crystal, space group, case, functional, remark, V/N [Å3/atom]
Cu₂HgGeS₂Te₂, Fmm2, (010) plane strained biaxially by +1.6%, r²SCAN, -, 24.7
CoMo₃, Immm, +1% uniaxial strain parallel to [001], r²SCAN, -, 14.7
FrTl₂NbS₄, I4̄2m, -1.6% uniaxial strain parallel to [110], PBEsol, -, 30.8
FePb₂, I4/mcm, -, HSE06, doubtful, 23.6